DFT results

r2SCAN gives Ta-doped rutile GeO2 (P42/mnm) with 6.25% of the Ge sites substituted (2.2×10²¹ cm⁻³) (non-SOC calculation, ordered array of neutral impurities, host at its undoped r2SCAN lattice constants) (remark: not checked against measurements; dopant states pin the Fermi level, so the carrier count is an estimate) a band center of the minority-spin Ta d impurity band in the conduction band relative to E_VBM of 5.00 eV, a lower edge of the minority-spin Ta d resonance in the conduction band relative to the valence band maximum of 4.47 eV, a top of the minority-spin Ta d level in the conduction band above the valence band edge of 5.53 eV, an occupation of the minority-spin Ta d state in the CB of 0.0 % and a Ta projection of the minority-spin Ta d-like band in the CB of 60 %.